DFT results

At the MS1 level, CsRb$_3$KNaAs$_2$ (#156) (remark: doubtful: it includes the strain energy of another functional's geometry) shows an energy of mixing from Rb4KNaAs2 and Cs4KNaAs2 in the P-6m2 structure of 2.797 meV/atom.